r2SCAN run on hydrogen interstitial defect in a-In-Zn-O, In/Zn = 1/2, q = -1, H–Zn = 1.60 Å, H–In = 2.19 Å, nearest O at 2.52 Å from H (remark: a learned potential made the glass; this method's wavenumbers just missed their lab check) finished: highest harmonic vibrational frequency of H = 1627 cm⁻¹, Bader charge of H = -0.44 e
r2SCAN run on an O vacancy holding one H in amorphous In-Ga-Zn oxide (In:Ga:Zn = 2:1:2), charge -1, with H bonded to Zn at 1.70 Å, Zn at 1.71 Å, and 2.62 Å from the nearest O (remark: a learned potential made the glass; this method's wavenumbers just missed their lab check) finished: highest harmonic vibrational frequency of H = 1464 cm⁻¹, Bader charge of H = -0.47 e
r2SCAN run on hydrogen interstitial defect in a-Ga-Zn-O, Ga/Zn = 2/1, q = -1, H–Ga = 1.56 and 2.04 Å, nearest O at 2.35 Å from H (remark: a learned potential made the glass; this method's wavenumbers just missed their lab check) finished: highest harmonic vibrational frequency of H = 1955 cm⁻¹, Bader charge of H = -0.44 e
r2SCAN run on hydrogen-occupied oxygen vacancy (one H) in a-In-Ga-Zn-O, metal atomic ratio In:Ga:Zn = 3:1:2, q = -1, H–Zn = 1.67 Å, H–In = 1.87 Å, nearest O at 2.31 Å from H (remark: a learned potential made the glass; this method's wavenumbers just missed their lab check) finished: highest harmonic vibrational frequency of H = 1652 cm⁻¹, Bader charge of H = -0.44 e
r2SCAN run on hydrogen interstitial (H_i) in a-In-Ga-Zn-O with In:Ga:Zn = 4:2:3, q = -1, H–In = 1.87 and 1.90 Å, nearest O at 2.79 Å from H (remark: a learned potential made the glass; this method's wavenumbers just missed their lab check) finished: highest harmonic vibrational frequency of H = 1614 cm⁻¹, Bader charge of H = -0.44 e
r2SCAN run on H at an interstitial site in a-InGaZnO₄, q = -1, H–Zn = 1.62 Å, H–In = 1.90 Å, nearest O at 2.70 Å from H (remark: a learned potential made the glass; this method's wavenumbers just missed their lab check) finished: highest harmonic vibrational frequency of H = 1736 cm⁻¹, Bader charge of H = -0.44 e
r2SCAN run on hydrogen interstitial defect in a-In-Zn-O, In/Zn = 1/3, q = -1, H–Zn = 1.72 and 1.83 Å, nearest O at 2.46 Å from H (remark: a learned potential made the glass; this method's wavenumbers just missed their lab check) finished: highest harmonic vibrational frequency of H = 1265 cm⁻¹, Bader charge of H = -0.44 e
r2SCAN run on hydrogen interstitial (H_i) in a-In-Ga-Zn-O with In:Ga:Zn = 1:1:2, q = -1, H–Zn = 1.68 and 1.81 Å, nearest O at 2.58 Å from H (remark: a learned potential made the glass; this method's wavenumbers just missed their lab check) finished: highest harmonic vibrational frequency of H = 1331 cm⁻¹, Bader charge of H = -0.43 e